Computed values

Calculations on interstitial H at the Σ5 (210)[001] symmetric tilt grain boundary in fluorite NiSi2 (A = 1.30 nm² per solute) with RPBE (remark: not checked against measurements; the cut leaves faces that lie above the crystal's plain ones) yield a change in Griffith work of interfacial separation per solute atom (Rice-Wang, negative if embrittling), solute at the energetically preferred site on either fracture surface of -0.86 eV. With RPBE, we obtain for hcp Ru (11-21)[1-100] symmetric tilt grain boundary containing Ta (A = 0.84 nm² per solute) (remark: only its sign in r2SCAN was checked against measurements) a change in Griffith work of interfacial separation per solute atom (Rice-Wang, negative if embrittling), solute at the energetically preferred site on either fracture surface of -0.17 eV. With PBEsol, we obtain for Cl substituting for Si at the metastable form of the coincidence interface of C54 TiSi2(001) with N-terminated wurtzite AlN(000-1) (1 solute per 0.79 nm², 4:9 surface-cell coincidence, twist 0.1°, AlN strain 2.5% and 1.9%, axes set so that a < b < c) (remark: the same calculation in r2SCAN missed its lab check; an idealized interface, with no sites tried inside the AlN; the clean interface may be only metastable; the conductor would break within itself first) a Rice-Wang change in work of separation per solute atom, solute on the TiSi2 fracture surface (negative if embrittling) of -1.79 eV. With RPBE, we obtain for interstitial O at the coincidence interface of Al3Sc(111) with Si-terminated 3C-SiC(111) (one solute atom per 1.16 nm², matched at 4:13 surface cells, rotated by 13.9°, SiC strained by 4.1% and 4.1%) (remark: the same calculation in r2SCAN missed its lab check; an idealized interface, with no sites tried inside the SiC; the conductor would break within itself first) a Rice-Wang change in work of separation per solute atom, solute on the Al3Sc fracture surface (negative if embrittling) of -0.28 eV. Calculations on In at the coincidence interface of Cu(111) with β-Si3N4(0001) (one solute atom per 0.50 nm², matched at 9:1 surface cells, rotated by 0°, Si3N4 strained by -0.3% and -0.3%) with PBEsol (remark: the same calculation in r2SCAN missed its lab check; an idealized interface, with no sites tried inside the Si3N4; the conductor would break within itself first; the fracture surfaces are metastable; includes a transfer of charge that parted faces wouldn't have) yield a Rice-Wang change in work of separation per solute atom, solute on the Si3N4 fracture surface (negative if embrittling) of -0.25 eV. With r²SCAN, we obtain for Al substituting for Ti at the (131) twin boundary in C54 TiSi2 (one solute atom per 0.73 nm², with a the shortest axis and c the longest) (remark: not checked against measurements) a Rice-Wang change in work of separation per solute atom, solute left in its as-cleaved position (negative if embrittling) of -0.42 eV, a solute-induced change in work of separation, without solute migration to a more stable surface site of -0.09 J m-2 and a ΔE_seg,surf vs substitutional site in bulk TiSi2, as-cleaved solute position, negative if bound of -0.98 eV. With r²SCAN, we obtain for B at the Σ3 (111)[1-10] symmetric tilt grain boundary in bcc Mo (one solute atom per 0.69 nm²) (remark: only its sign was checked against measurements) a Rice-Wang change in work of separation per solute atom, solute left in its as-cleaved position (negative if embrittling) of 0.98 eV and a solute-induced change in work of separation, without solute migration to a more stable surface site of 0.23 J m-2. With RPBE, we obtain for S substituting for Si at the (114)[1-10] symmetric tilt grain boundary in C11b MoSi2 (one solute atom per 0.81 nm²) (remark: not checked against measurements; the fracture surfaces are metastable) a change in Griffith work of interfacial separation per solute atom (Rice-Wang, negative if embrittling), solute at the energetically preferred site on either fracture surface of -1.81 eV. Calculations on Cu substituting for Si at the Σ5 (310)[001] symmetric tilt grain boundary in fluorite CoSi2 (one solute atom per 0.89 nm²) with PBEsol (remark: not checked against measurements; the fracture surfaces are metastable) yield a change in Griffith work of interfacial separation per solute atom (Rice-Wang, negative if embrittling), solute at the energetically preferred site on either fracture surface of -0.35 eV. Calculations on interfacial N in the Ru(0001)/Ti(0001) coincidence cell (1.01 nm² of interface per solute atom, supercell with 16:13 surface cells, rotation angle 13.9°, in-plane strains in Ti of 2.2% and 2.2%) with PBEsol (remark: the same calculation in r2SCAN missed its lab check; an idealized interface, with no sites tried inside the Ti; the conductor would break within itself first) yield a Rice-Wang embrittlement energy per solute atom, signed negative for embrittlers and positive for cohesion enhancers, solute ending up on the Ru fracture surface of 0.65 eV. With RPBE, we obtain for Zr at the Σ13 (320)[001] symmetric tilt grain boundary in fcc Cu (A = 0.69 nm² per solute) (remark: only its sign in r2SCAN was checked against measurements) a change in Griffith work of interfacial separation per solute atom (Rice-Wang, negative if embrittling), solute at the energetically preferred site on either fracture surface of 1.06 eV. Calculations on interfacial H in the Cu(111)/Ta-TaN(0001) coincidence interface (Ta-terminated TaN, WC structure type) (interfacial solute density of one atom per 0.66 nm², 4:3 surface cells in coincidence at 30°, TaN side strained by -0.6% and -0.6%) with r²SCAN (remark: this method missed its lab check; an idealized interface, with no sites tried inside the TaN; the host has moments that may be an artifact; the conductor would break within itself first) yield a Rice-Wang change in work of separation per solute atom, solute on the TaN fracture surface (negative if embrittling) of -1.26 eV and a W_sep(segregated) − W_sep(clean) per unit area, solute on the TaN fracture surface of -0.30 J m-2. With RPBE, we obtain for S substituting for Ni at the coincidence interface of NiAl(110) with O-terminated α-quartz SiO2(0001) (one solute atom per 1.74 nm², matched at 15:8 surface cells, rotated by 30°, SiO2 strained by 2.9% and 0.8%) (remark: the same calculation in r2SCAN missed its lab check; an idealized interface, with no sites tried inside the SiO2; the partner has distorted; a lower, rearranged form isn't counted; the conductor would break within itself first; the fracture surfaces are metastable; the bare oxygen-rich face may have a lower form) a Rice-Wang change in work of separation per solute atom, solute on the NiAl fracture surface (negative if embrittling) of -0.91 eV. Calculations on hydrogen interstitial impurity at the Σ3 (111)[1-10] symmetric tilt grain boundary of CsCl-type RhAl (A = 0.61 nm² per solute) with PBEsol (remark: not checked against measurements; the fracture surfaces are metastable) yield a change in Griffith work of interfacial separation per solute atom (Rice-Wang, negative if embrittling), solute at the energetically preferred site on either fracture surface of -1.07 eV. With r²SCAN, we obtain for interfacial F in the Mo(110)/N-TaN(0001) coincidence interface (N-terminated TaN, WC structure type) (interfacial solute density of one atom per 1.05 nm², 15:14 surface cells in coincidence at 0.4°, TaN side strained by 1.4% and -0.7%) (remark: this method missed its lab check; an idealized interface, with no sites tried inside the TaN; the fracture surfaces are metastable; the host has moments that may be an artifact) a Rice-Wang embrittlement energy per solute atom, signed negative for embrittlers and positive for cohesion enhancers, solute ending up on the Mo fracture surface of -3.70 eV and a change in work of separation per unit area (solute on the Mo fracture surface) of -0.56 J m-2. With r²SCAN, we obtain for copper impurity at the CSL Σ3 (112)[1-10] symmetric tilt boundary in face-centred cubic aluminum (A = 0.78 nm² per solute) (remark: only its sign was checked against measurements) a change in Griffith work of interfacial separation per solute atom (Rice-Wang, negative if embrittling), solute at the energetically preferred site on either fracture surface of 0.19 eV and a work of separation with solute minus that without, per area (solute at the most stable site of either fracture surface) of 0.04 J m-2. Calculations on substitutional C on the Si site at the Si-terminated CoSi2(111)/Ti(0001) coincidence interface (0.86 nm² of interface per solute atom, supercell with 7:12 surface cells, rotation angle 10.9°, in-plane strains in Ti of -2.2% and -2.2%) with r²SCAN (remark: this method missed its lab check; an idealized interface, with no sites tried inside the Ti; the partner has distorted; the fracture surfaces are metastable; the host has moments that may be an artifact; the interface was relaxed in a higher electronic state; a lower, rearranged form isn't counted; the conductor would break within itself first) yield a Rice-Wang embrittlement energy per solute atom, signed negative for embrittlers and positive for cohesion enhancers, solute ending up on the Ti fracture surface of 0.27 eV and a change in work of separation per unit area (solute on the Ti fracture surface) of 0.05 J m-2. With PBEsol, we obtain for Ti substituting for Si at the coincidence interface of Si-terminated CoSi2(111) with Ta-terminated WC-type TaN(0001) (one solute atom per 0.86 nm², matched at 7:12 surface cells, rotated by 10.9°, TaN strained by -2.2% and -2.2%) (remark: the same calculation in r2SCAN missed its lab check; an idealized interface, with no sites tried inside the TaN; the conductor would break within itself first) a Rice-Wang change in work of separation per solute atom, solute on the TaN fracture surface (negative if embrittling) of 3.29 eV. Calculations on interstitial C at the B20 CoSi(001)/Ti-terminated TiN(111) interface (interfacial solute density of one atom per 1.15 nm², 6:15 surface cells in coincidence at 0°, TiN side strained by 1.5% and -2.4%) with r²SCAN (remark: this method missed its lab check; an idealized interface, with no sites tried inside the TiN; the host has moments that may be an artifact; the interface was relaxed in a higher electronic state; the conductor would break within itself first) yield a Rice-Wang change in work of separation per solute atom, solute on the CoSi fracture surface (negative if embrittling) of 1.28 eV and a W_sep(segregated) − W_sep(clean) per unit area, solute on the CoSi fracture surface of 0.18 J m-2. With PBEsol, we obtain for interfacial P in the Rh(111)/N-TaN(0001) coincidence interface (N-terminated TaN, WC structure type) (interfacial solute density of one atom per 1.00 nm², 16:13 surface cells in coincidence at 13.9°, TaN side strained by 1.5% and 1.5%) (remark: the same calculation in r2SCAN missed its lab check; an idealized interface, with no sites tried inside the TaN; the fracture surfaces are metastable) a Rice-Wang embrittlement energy per solute atom, signed negative for embrittlers and positive for cohesion enhancers, solute ending up on the Rh fracture surface of -1.11 eV. With RPBE, we obtain for interstitial B at the metastable form of the coincidence interface of RuAl(110) with O-terminated α-quartz SiO2(0001) (one solute atom per 1.26 nm², matched at 10:6 surface cells, rotated by 0°, SiO2 strained by 1.1% and -1%) (remark: the same calculation in r2SCAN missed its lab check; an idealized interface, with no sites tried inside the SiO2; the partner has distorted; the clean interface may be only metastable; the host has moments that may be an artifact; the interface was relaxed in a higher electronic state; the conductor would break within itself first; the fracture surfaces are metastable; the bare oxygen-rich face may have a lower form) a Rice-Wang change in work of separation per solute atom, solute on the RuAl fracture surface (negative if embrittling) of -0.15 eV. With rev-vdW-DF2, we obtain for Zr at the coincidence interface of Cu(111) with two sheets of graphene (one solute atom per 0.66 nm², matched at 12:13 surface cells, rotated by 16.1°, graphene strained by -1.5% and -1.5%) (remark: the same calculation in r2SCAN missed its lab check; an idealized interface, with no sites tried inside the graphene) a Rice-Wang strengthening potency per solute atom for solute remaining on graphene after fracture (negative for an embrittler) of 4.88 eV. With PBEsol, we obtain for Sn-for-Cu substitution at the (211) twin boundary in θ-CuAl2 (A = 0.74 nm² per solute) (remark: not checked against measurements; a lower, rearranged form isn't counted) a change in Griffith work of interfacial separation per solute atom (Rice-Wang, negative if embrittling), solute at the energetically preferred site on either fracture surface of -2.07 eV. With r²SCAN, we obtain for Cl substituting for Mo at the coincidence interface of tetragonal MoSi2(110) with Ta-terminated WC-type TaN(0001) (one solute atom per 0.71 nm², matched at 4:9 surface cells, rotated by 0.1°, TaN strained by 2.8% and 2.5%) (remark: this method missed its lab check; an idealized interface, with no sites tried inside the TaN; the host has moments that may be an artifact; the conductor would break within itself first) a Rice-Wang change in work of separation per solute atom, solute on the TaN fracture surface (negative if embrittling) of -5.52 eV and a W_sep(segregated) − W_sep(clean) per unit area, solute on the TaN fracture surface of -1.25 J m-2. Calculations on interstitial N at the Σ9 (221)[1-10] symmetric tilt grain boundary in CsCl-type NiAl (A = 0.74 nm² per solute) with PBEsol (remark: not checked against measurements; the cut leaves faces that lie above the crystal's plain ones) yield a Rice-Wang change in work of separation per solute atom, solute left in its as-cleaved position (negative if embrittling) of -0.07 eV. Calculations on Cl substituting for Al at the Σ9 (221)[1-10] symmetric tilt grain boundary in CsCl-type RuAl (one solute atom per 0.80 nm²) with RPBE (remark: not checked against measurements) yield a change in Griffith work of interfacial separation per solute atom (Rice-Wang, negative if embrittling), solute at the energetically preferred site on either fracture surface of -3.97 eV. Calculations on O_i at the (101) twin boundary in MnP-type NiSi (A = 1.01 nm² per solute) with PBEsol (remark: not checked against measurements; the fracture surfaces are metastable) yield a Rice-Wang change in work of separation per solute atom, solute left in its as-cleaved position (negative if embrittling) of -1.59 eV. With PBEsol, we obtain for S substituting for Si at the coincidence interface of C54 TiSi2(001) with Ti-terminated TiN(111) (one solute atom per 1.38 nm², matched at 7:19 surface cells, rotated by 4.2°, TiN strained by -3.1% and -3.6%, with a the shortest axis and c the longest) (remark: the same calculation in r2SCAN missed its lab check; an idealized interface, with no sites tried inside the TiN; the host has moments that may be an artifact; the interface was relaxed in a higher electronic state; the conductor would break within itself first) a Rice-Wang change in work of separation per solute atom, solute on the TiN fracture surface (negative if embrittling) of -1.12 eV. Calculations on F interstitial at the coincidence-site-lattice interface between RuAl(110) and Ta-terminated TaN(0001) with the WC structure (interfacial solute density of one atom per 1.51 nm², 6:10 surface cells in coincidence at 24.7°, TaN side strained by 1.6% and -0.5%) with PBEsol (remark: the same calculation in r2SCAN missed its lab check; an idealized interface, with no sites tried inside the TaN; the conductor would break within itself first) yield a Rice-Wang change in work of separation per solute atom, solute on the RuAl fracture surface (negative if embrittling) of -2.47 eV. Calculations on W segregant at the N-terminated Mo(110)/TiN(111) coincidence interface (interfacial solute density of one atom per 0.98 nm², 14:13 surface cells in coincidence at 0.8°, TiN side strained by 0.2% and -2.7%) with r²SCAN (remark: this method missed its lab check; an idealized interface, with no sites tried inside the TiN; the fracture surfaces are metastable) yield a Rice-Wang change in work of separation per solute atom, solute on the TiN fracture surface (negative if embrittling) of -0.63 eV and a W_sep(segregated) − W_sep(clean) per unit area, solute on the TiN fracture surface of -0.10 J m-2. Calculations on interstitial O at a Σ5 (310)[001] symmetric tilt grain boundary in Cu3Au-structured Al3Sc (A = 1.06 nm² per solute) with RPBE (remark: not checked against measurements) yield a change in Griffith work of interfacial separation per solute atom (Rice-Wang, negative if embrittling), solute at the energetically preferred site on either fracture surface of -1.13 eV. Calculations on Te segregated at the Σ9 (221)[1-10] symmetric tilt grain boundary in fcc Ag (A = 0.76 nm² per solute) with r²SCAN (remark: only its sign was checked against measurements) yield a Rice-Wang change in work of separation per solute atom, solute left in its as-cleaved position (negative if embrittling) of -1.30 eV and a solute-induced change in work of separation, without solute migration to a more stable surface site of -0.27 J m-2.